Ti6Ru5Ir(001) (No. 71), 19.4 Å thick film by MS-PBEl → density of states within about 0.2 eV of the Fermi level 0.486 states/eV per atom
Nb6NiCu(100) (No. 139), 4.6 Å thick film by HISS (remark: doubtful) → density of states within about 0.2 eV of the Fermi level 0.805 states/eV per atom
YCu2Zn (Pnma), (100) surface, 3.4 Å film by HSE06 (remark: doubtful) → density of states within about 0.2 eV of the Fermi level 0.538 states/eV per atom
V5Cr4Ni(110) (No. 123), 6.1 Å thick film by HSE06 → density of states within about 0.2 eV of the Fermi level 0.715 states/eV per atom
YNi4Ga2Al(10-10) (No. 166), 3.5 Å thick film by PBEsol (remark: doubtful) → density of states within about 0.2 eV of the Fermi level 0.473 states/eV per atom
Ba2CuO3(100) (No. 71), 7.5 Å thick film by r2SCAN → density of states within about 0.2 eV of the Fermi level 0.237 states/eV per atom
TiTa2Ge6 (No. 21) by HSE06 → density of states within about 0.2 eV of the Fermi level 0.221 states/eV per atom
Ca2ZnGa6(110) (No. 12), 10.1 Å thick film by HSE06 → density of states within about 0.2 eV of the Fermi level 0.290 states/eV per atom
Y6Zn5Al(010) (No. 65), 7.5 Å thick film by HSE06 → density of states within about 0.2 eV of the Fermi level 0.615 states/eV per atom
NiCu2Al2, (0001) film, about 10 Å thick (on the ordered crystal's own axes) by HSE06 → density of states within about 0.2 eV of the Fermi level 0.388 states/eV per atom
NbFeGe(010) (No. 62), 5.7 Å thick film by r2SCAN+rVV10 → density of states within about 0.2 eV of the Fermi level 0.752 states/eV per atom
Au3Ag (I4/mmm) by HSE06 → density of states within about 0.2 eV of the Fermi level 0.239 states/eV per atom, mean Fermi velocity 14.66 10⁵ m/s
BaMg2Ge2, (100) surface slab, roughly 9 Å in thickness, outermost Mg sites occupied by Cd by r2SCAN → density of states within about 0.2 eV of the Fermi level 0.359 states/eV per atom
Pd5Au4Ag2 (P-1), (100) surface, 14.3 Å film by HSE06 → density of states within about 0.2 eV of the Fermi level 0.232 states/eV per atom
YRuO4(001) (No. 14), 3.6 Å thick film by optB88-vdW → density of states within about 0.2 eV of the Fermi level 0.812 states/eV per atom
BaCuGe3, (100) film, about 9 Å thick (on the ordered crystal's own axes), with Pt for the outermost Cu by PBEsol (remark: doubtful) → density of states within about 0.2 eV of the Fermi level 0.367 states/eV per atom
CaNi3Sb2(100) (No. 12), 14.2 Å thick film by PBEsol → density of states within about 0.2 eV of the Fermi level 0.687 states/eV per atom
Ti5Co4Cu(101) (No. 123), 11.5 Å thick film by r2SCAN+rVV10 (remark: doubtful) → density of states within about 0.2 eV of the Fermi level 0.656 states/eV per atom, spin polarisation near the Fermi level 32.06 %, largest spin moment on one atom 1.427 μB
Au3InSbBi(010) (No. 11), 4.1 Å thick film by HSE06 → density of states within about 0.2 eV of the Fermi level 0.284 states/eV per atom
Sc2HfIn3 (P4/mmm), (101) surface, 9.2 Å film by rev-vdW-DF2 → density of states within about 0.2 eV of the Fermi level 1.045 states/eV per atom
IrGaGe2(110) (No. 63), 10.7 Å thick film by WC → density of states within about 0.2 eV of the Fermi level 0.300 states/eV per atom
ScPdAuAg(100) (No. 119), 6.0 Å thick film by HSE06 → density of states within about 0.2 eV of the Fermi level 0.622 states/eV per atom
Ti2TaW2Mo4 (C2/m), (100) surface, 12.7 Å film by PBEsol → density of states within about 0.2 eV of the Fermi level 0.892 states/eV per atom
ordered Hf0.8Ti0.2C, (100) surface slab, around 7 Å thick, {310} surface in the parent cubic setting, substitutional B on the outermost C sites by r2SCAN → density of states within about 0.2 eV of the Fermi level 0.240 states/eV per atom
NiTe (R3m), sheet, 3 layers by HSE06+D3(BJ) → density of states within about 0.2 eV of the Fermi level 0.528 states/eV per atom
Y2IrNi (Fm-3m), (110) surface, 11.9 Å film by WC → density of states within about 0.2 eV of the Fermi level 0.572 states/eV per atom
Sc2BiO2(101) (No. 139), 10.5 Å thick film by PBEsol (remark: doubtful) → density of states within about 0.2 eV of the Fermi level 0.087 states/eV per atom
ordered Hf0.5Ti0.5Ni(11-20) (No. 166), 4.1 Å thick film by HSEsol → density of states within about 0.2 eV of the Fermi level 0.589 states/eV per atom
AgCu3(11-20) (No. 166), 5.3 Å thick film by AM05 → density of states within about 0.2 eV of the Fermi level 0.357 states/eV per atom
Sc3Au2Cu(101) (No. 123), 6.3 Å thick film by HSE06 → density of states within about 0.2 eV of the Fermi level 0.468 states/eV per atom
La3Ni7Cu2 (C2/m), (100) surface, 12.3 Å film by r2SCAN → density of states within about 0.2 eV of the Fermi level 0.638 states/eV per atom
Ti4Mo (I4/m) by HSE06 → density of states within about 0.2 eV of the Fermi level 1.121 states/eV per atom